First-principles data

## rutile SnO2 (P42/mnm), N on O's site next to N on O's site, charge -1, Cs but nearly C2h symmetry, atom: the defect's N with the longer distance to its nearest Sn, with 3 Sn as neighbours
r2SCAN results
Einstein wavenumber ν̃_E in the stiffest direction with the remaining atoms held fixed: 744 cm^-1
single-atom vibrational frequency along the axis of intermediate stiffness with all other atoms frozen: 588 cm^-1
lowest vibrational wavenumber from the single-atom partial Hessian (all other atoms frozen): 296 cm^-1

## o-HfO2 (Pca21), Si at the Hf position (Si_Hf), charge -2, C1 symmetry, atom: the defect's Si, with 3 O as neighbours
PBEsol at r2SCAN's lattice results
Einstein wavenumber ν̃_E in the stiffest direction with the remaining atoms held fixed: 389 cm^-1

## wurtzite AlN (P63mc), Be on Al's site next to Sc on Al's site, charge 0, C1 symmetry, atom: the defect's Be, with 3 N as neighbours
r2SCAN results
Einstein wavenumber ν̃_E in the stiffest direction with the remaining atoms held fixed: 680 cm^-1
single-atom vibrational frequency along the axis of intermediate stiffness with all other atoms frozen: 631 cm^-1
lowest vibrational wavenumber from the single-atom partial Hessian (all other atoms frozen): 458 cm^-1

## Si, Te-S pair (Te_Si–S_Si), charge 0, C3v symmetry, atom: the defect's S, with 3 Si as neighbours
PBEsol at r2SCAN's lattice results
highest local vibrational mode (LVM) frequency with only this atom allowed to move (64-site supercell, single-k-point sampling): 266 cm^-1

## hafnium zirconium oxide (HfZrO4) (Pc), N-Al pair (N_O–Al_Hf), polar orthorhombic phase, Hf and Zr in alternate (001) planes, charge +3, at a 3-fold site of O, C1 symmetry, atom: the defect's N, with 2 O and 1 Al as neighbours
r2SCAN results
Einstein wavenumber ν̃_E in the stiffest direction with the remaining atoms held fixed: 946 cm^-1
single-atom vibrational frequency along the axis of intermediate stiffness with all other atoms frozen: 763 cm^-1
lowest vibrational wavenumber from the single-atom partial Hessian (all other atoms frozen): 414 cm^-1

## 3C-SiC (F-43m), interstitial Si, 3C polytype, charge +4, Td symmetry, atom: the defect's Si, with 4 C and 6 Si as neighbours
PBEsol at r2SCAN's lattice results
Einstein wavenumber ν̃_E in the stiffest direction with the remaining atoms held fixed: 552 cm^-1

## gallium arsenide (GaAs), H-N pair (H_i–N_As), charge 0, C3v symmetry, atom: the defect's H, with 1 N as neighbours
r2SCAN results
Einstein wavenumber ν̃_E in the stiffest direction with the remaining atoms held fixed: 2792 cm^-1
single-atom vibrational frequency along the axis of intermediate stiffness with all other atoms frozen: 946 cm^-1
lowest vibrational wavenumber from the single-atom partial Hessian (all other atoms frozen): 946 cm^-1

## CaF2 (Fm-3m), vacancy of Ca next to interstitial H, charge -1, C2v symmetry, atom: the defect's H, with 2 F and 1 Ca as neighbours
r2SCAN results
Einstein wavenumber ν̃_E in the stiffest direction with the remaining atoms held fixed: 1399 cm^-1
single-atom vibrational frequency along the axis of intermediate stiffness with all other atoms frozen: 1232 cm^-1
lowest vibrational wavenumber from the single-atom partial Hessian (all other atoms frozen): 1177 cm^-1